Computed values

| compound | system | functional | remark | Rh–H bond length [Å] | Rh-Rh bond length (min) [Å] | maximum bond distance r_max(Rh–Rh) [Å] |
|---|---|---|---|---|---|---|
| bare Rh(111) surface | surface Rh atom (bonded to H and 9 Rh; level with the adsorbate-free surface's top heavy atom; one of 2 alike) beside reacted SiH2 (split into SiH (on Rh) and H (on Rh)), coverage = 1.01/nm2 | r2SCAN+rVV10 | other products may be lower | 1.88 | 2.64 | 2.74 |